First-principles data

SevenNet-l3i5+D3(BJ) (machine-learned potential) run on GeO2 (germanium oxide) (#33), (100) face, 5.2-Å-thick slab finished: surface formation energy = 0.73 J/m^2
MS-PBEl run on TiTl2LiCl6(10-10) slab (#164), 11.9-Å-thick slab (remark: doubtful: it includes the strain energy of another functional's geometry) finished: surface formation energy = 0.03 J/m^2
r2SCAN meta-GGA run on Zr6GaBi2 (P-62m), (10-10) surface, 13.3 Å film finished: surface formation energy = 1.44 J/m^2
GGA-PBEsol run on LuTlS2 (R-3m), (11-20) surface, 5.8 Å film finished: surface formation energy = 0.85 J/m^2
GGA-PBEsol run on tetragonal yttrium dicarbide(001) slab (#139), 9.2-Å-thick slab finished: surface formation energy = 1.21 J/m^2
GGA-PBEsol run on hexagonal perovskite rubidium cobalt trichloride(11-20) slab, 6.9-Å-thick slab finished: surface formation energy = 0.16 J/m^2
vdW-DF3-opt2 run on Ru2CaGeAs(100) slab (#107), 6.3-Å-thick slab (remark: doubtful: it includes the strain energy of another functional's geometry) finished: surface formation energy = 1.80 J/m^2
r2SCAN meta-GGA run on Ni2FeMn(11-20) slab (#160), 3.7-Å-thick slab finished: surface formation energy = 2.08 J/m^2
GGA-PBEsol run on CaYO2Cl (C2/m), (010) surface, 5.9 Å film finished: surface formation energy = 0.81 J/m^2
HSE06 hybrid DFT run on Cu4Ni(101) slab (#139), 7.4-Å-thick slab (remark: doubtful: it includes the strain energy of another functional's geometry) finished: surface formation energy = 1.71 J/m^2
DFT-LDA run on PtB (platinum monoboride) (#164), (10-10) face, 15.9-Å-thick slab (remark: doubtful: it includes the strain energy of another functional's geometry) finished: surface formation energy = 1.88 J/m^2
HSE06 hybrid DFT run on Bi2CuU(100) slab (#129), 4.5-Å-thick slab (remark: not the ground state; doubtful: it includes the strain energy of another functional's geometry) finished: surface formation energy = 0.39 J/m^2
r2SCAN meta-GGA run on HgCu2GeSSe3(010) slab (#8), 4.0-Å-thick slab finished: surface formation energy = 0.39 J/m^2
r2SCAN+SOC run on PtAg8 (I4/mmm), (001) surface, 6.0 Å film (remark: doubtful: it includes the strain energy of another functional's geometry) finished: surface formation energy = 1.14 J/m^2
MACE-MPA-0 (machine-learned potential) run on Mg3ScNi4 (P4/mmm), (110) surface, 4.4 Å film finished: surface formation energy = 1.05 J/m^2
HSE06 hybrid DFT run on Ti2NbC3(10-10) slab (#164), 5.3-Å-thick slab (remark: doubtful: it includes the strain energy of another functional's geometry) finished: surface formation energy = 3.90 J/m^2